Calculated properties

ZrWTe8 (P422) by PET-MAD-S 1.6 (machine-learned potential) → softest optical mode frequency at q = 0 (negative if unstable) 59.40 cm-1